orthorhombic tridymite (silicon dioxide) (space group C222_1, #20) by DFT (PBE) → m_e* 0.55 m_0; vs lab value: SiO2 (amorphous): electron mass = 0.5 m_e (film, tunnelling effective mass, thermally grown thin oxide, Fowler-Nordheim tunnelling)
Li2TaNbO6 (space group R3, #146), +1.6% [0001] uniaxial strain, lateral dimensions fixed by DFT (PBEsol) (remark: doubtful) → m_e* 1.35 m_0
Y2InGaO6 (space group R3, #146) by rSCAN → m_e* 0.37 m_0
TaSbO5 (space group P2/m, #10) by DFT (PBEsol) → m_e* 0.42 m_0
CoAlO3 (space group R-3, #148), at 3 GPa by AM05 → m_e* 1.68 m_0
Cu3TeS3Cl (space group R3m, #160) by PW91 → m_e* 0.37 m_0
ScInBN3 (space group P3m1, #156) by DFT (PBEsol) → m_e* 0.38 m_0
LuNbP2I2 (space group Pm, #6), (100) biaxial strain, ε = +4.5% by DFT-LDA → m_e* 1.06 m_0
NiO (nickel monoxide) (space group R-3m, #166), (11-20) biaxial strain, ε = +3% by WC (remark: doubtful) → m_e* 0.98 m_0
TiCl4 (space group P2/c), on the lattice of ZrCl4 by optB88-vdW (remark: doubtful) → m_e* 5.00 m_0
Sr2InTaO6 (space group Fm-3m, #225) by DFT (PBE) → m_e* 0.36 m_0
Zr2Sn3S5Se5 (space group P3m1, #156) by RPBE → m_e* 0.65 m_0